DFT results

crystal & symmetry & case & method & remark & surface energy [J/m²] & lab value \\
\hline
Nb & Pm-3n & (110) surface & r²SCAN & - & 2.21 & Nb (Im-3m): mean surface energy = 2.1 J/m² (high temperature, near melting point) \\
hexagonal BaFeO$_{3}$ & - & (10$\bar{1}$2) face & r²SCAN & - & 1.07 & - \\
C$_{14}$I$_{3}$InO$_{14}$Re$_{4}$ & C2/c & (021) face & r2SCAN+rVV10 & - & 0.12 & - \\
Al$_{3}$Co$_{5}$ & Cmmm & (001) face & r²SCAN & - & 2.33 & - \\
ZrZn2In & P4/mmm & (001) surface & r²SCAN & - & 1.46 & - \\
thiogallate-type cadmium thioaluminate & - & (211) face & r²SCAN & - & 0.68 & - \\
ordered MgTe$_{0.75}$Se$_{0.25}$ & P$\bar{4}$m2 & (100) face & r2SCAN+rVV10 & - & 0.49 & - \\
Mg8Hg7CdZn16S32 & P-42m & (110) surface & r²SCAN & - & 0.49 & - \\
Cd$_{8}$CuSb$_{15}$ & P1 & (201) face & r2SCAN+rVV10 & - & 0.49 & - \\
cubic perovskite O$_{3}$PaRb & - & (210) face & r²SCAN & - & 1.12 & - \\
Ti$_{2}$Zr & P6/mmm & (21$\bar{3}$0) face & r²SCAN & - & 2.05 & - \\
Al$_{2}$CoFe & P4/mmm & (101) face & r²SCAN & - & 2.37 & - \\
Pd$_{3}$S$_{4}$ & Fd$\bar{3}$m & (211) face & r²SCAN & - & 0.75 & - \\
CePd2Sn3 (101) & No. 57 & - & r²SCAN & - & 0.87 & - \\
ordered CdSe$_{0.75}$S$_{0.25}$ & Pmn2$_{1}$ & (100) face & r2SCAN+rVV10 & - & 0.46 & - \\
D8m pentatungsten trisilicide & - & (111) face & r2SCAN+rVV10 & - & 2.92 & - \\
ordered CuGa$_{0.5}$Al$_{0.5}$SeS & C2 & (100) face & r²SCAN & - & 0.83 & - \\
BaBiFMg & P4/nmm & (101) face & r2SCAN+rVV10 & - & 0.66 & - \\
Zn2SeS & P-4m2 & (110) surface & r2SCAN+rVV10 & - & 0.80 & - \\
Al$_{2}$Te$_{6}$Zn$_{3}$ & P1 & (001) face & r2SCAN+rVV10 & may be polar & 0.51 & - \\
Pd$_{2}$SrTl$_{2}$ & Pnma & (302) face & r²SCAN & - & 0.70 & - \\
sulvanite copper niobium selenide & - & (100) face & r²SCAN & may be polar & 0.63 & - \\
BiOS$_{2}$Sb & P4/nmm & (001) face & r2SCAN+D4 & - & 0.22 & - \\
CaAg2Bi2 & P4/nmm & (111) surface & r2SCAN+rVV10 & perhaps lowered by a distortion & 0.56 & - \\